Calculated properties

formula	space group	case	functional	result
hafnium titanium niobium nitride Hf2Ti3NbN6	#12	-	linear response in PBEsol	electron-phonon coupling constant 0.94
IInSb2Se4	#12	-	DFT (r2SCAN)	calculated smallest direct gap 1.01 eV; calculated E_g (with SOC) 0.81 eV
NiAs-type MgSe	-	temperature: 300	DFT (r2SCAN)	max. principal κ_L (300 K, BTE, r2SCAN) 6.11 W/m-K; lattice contribution to the thermal conductivity at 300 K (directional average, single isotope per element, r2SCAN + BTE) 5.06 W/m-K; fractional four-phonon contribution to the inverse lifetime of heat-carrying phonons at 300 K from Boltzmann transport theory at the r2SCAN level 9.1 %; phonon mean-free-path at a normalised accumulated thermal conductivity of 0.5 at 300 K (Peierls–Boltzmann equation, r²SCAN) 11.3 nm; κ_L along a at 300 K (BTE, r2SCAN) 4.29 W/m-K; lattice contribution to the thermal conductivity along b at 300 K (Boltzmann transport, r2SCAN meta-GGA) 4.29 W/m-K
barium silver scandium telluride BaAgScTe3	#62	temperature: 600, bands: hse06, carriers: electrons, doping: 19	AMSET without the carriers' screening of phonons (r2SCAN's bands fitted to HSE06's, with spin-orbit coupling)	AMSET thermopower at n = 10¹⁹ cm⁻³ and T = 600 K -358 uV/K; (S²σ)_max (n-type, T = 600 K, AMSET) 4.2 μW/(cm K²); (S²σ)_max along the best-performing axis (n-type, T = 600 K, AMSET) 12.2 μW/(cm K²); best-to-worst-axis S²σ ratio at 600 K from AMSET, at the electron concentration that maximizes the best-axis S²σ 54.6; maximum n-type thermoelectric figure of merit at 600 K for an assumed κ_L 0.22